First-principles data

## rhombohedral Ge₇S₅SeTe (space group R3m)
r²SCAN results
remark: doubtful: it relaxed to a cell whose proportions differ from the given one's by over 8%
hole effective mass m_h* harmonically averaged over directions: 0.579 m₀
G_H: 20.29 GPa
polycrystalline Young's modulus (Hill): 49.96 GPa
elastic stiffness constant C11: 96.28 GPa
elastic stiffness constant C12: 32.79 GPa

## CaPt3B (space group P-6m2)
PBEsol results
ρλ perpendicular to the c-axis: 27.12 10⁻¹⁶ Ω m²
product of resistivity and electron mean free path along the c direction: 25.31 10⁻¹⁶ Ω m²
Poisson's ratio (Voigt–Reuss–Hill average): 0.344

## orthorhombic Cs₂AgF₃ (space group Immm)
PET-MAD-S 1.6 (machine-learned potential) results
ΔH_f: -2.23 eV atom⁻¹

## tetragonal NiCu₂Pt (space group P4/mmm)
EAM (force field) results
elastic stiffness constant C44: 87.38 GPa
Poisson's ratio (Voigt–Reuss–Hill average): 0.352
longitudinal wave speed c_L in a polycrystal: 4.375 km/s
polycrystalline shear wave velocity: 2.088 km/s
θ_D from elastic constants: 308.1 K

## hexagonal ordered LiBaP₀.₅As₀.₅ (space group P6̄m2)
PBEsol results
remark: doubtful
ε_s: 30.5

## tetragonal BaCuInSi₂ (space group I4̄m2), on the lattice of BaCuAlSi2
HSE06 results
calculated bandgap energy: 0.00 eV

## Na2Cu2ZrTe4 (space group C2/m)
r²SCAN results
mass density: 5.531 g/cc
avg. NN distance r_NN: 2.780 Å
lattice parameter along the a axis: 15.30 Å
length of lattice vector b: 4.122 Å
cell parameter along the c axis: 8.015 Å
cell angle beta (conventional cell): 113.1 degrees

## monoclinic ordered Mg₀.₅Cd₀.₅Te₀.₂₅S₀.₇₅ (space group Pm)
r²SCAN results
mass density: 3.750 g/cc
avg. NN distance r_NN: 2.520 Å
lattice parameter along the a axis: 6.987 Å
length of lattice vector b: 4.392 Å
cell parameter along the c axis: 7.593 Å
cell angle beta (conventional cell): 109.1 degrees

## trigonal CaSnF₆ (space group P312), at 8 GPa
GW (G0W0@PBE) results
calculated bandgap energy: 9.71 eV

## monoclinic WSSe (space group Cm)
BEEF-vdW results
atomic volume: 21.1 Å³ per atom

## hexagonal SrSb (space group P6₃/mmc), on the lattice of CaSb
HSE06 results
remark: doubtful
average DOS within approximately ±0.2 eV of the Fermi level: 0.276 states/eV per atom
mean Fermi velocity ⟨v_F⟩: 7.705 10⁵ m/s

## Ag2HgGeS3Te (space group Cm)
r2SCAN-L results
atomic volume: 25.2 Å³ per atom